Computed values

Within PBE0-D3(BJ), the gas-phase reaction NbF5(PH3) → NbF5 + PH3 is found to have a reactant Nb-P distance to the leaving group of 2.816 Å, a cumulative Wiberg-Mayer bond order of the leaving ligand to the remaining fragment of 0.36, a relaxed stretching force constant of the bond being broken of 54 N/m, a total Bader charge of the departing ligand in the reactant complex of 0.16 e and a D_e (frozen fragment geometries) of 87 kJ/mol.

Within r2SCAN+rVV10, a RhAl(001)/BaTiO3(001)/RhAl(001) capacitor (P4mm film, Rh-terminated electrodes) under short-circuit boundary conditions (17 cation planes thick, ending in TiO2, CsCl-type RhAl strained to fit the film, abrupt single-domain model, planes counted from the interface that the polarization points away from) (remark: not checked against measurements; the electrode is strained by up to 5.7%) is found to have a cation ⟨q_Bader⟩ in cation layer 13 of 2.29 e, a cation ⟨q_Bader⟩ in cation layer 14 of 1.56 e, a cation ⟨q_Bader⟩ in cation layer 15 of 2.29 e, a cation ⟨q_Bader⟩ in cation layer 16 of 1.56 e and a cation ⟨q_Bader⟩ in cation layer 17 of 2.09 e.